Calculated properties

formula & space group & functional & V/N [Å^3/atom] \\
\hline
Mn₂FeCo & P4mm, No. 99 & r2SCAN & 12.3 \\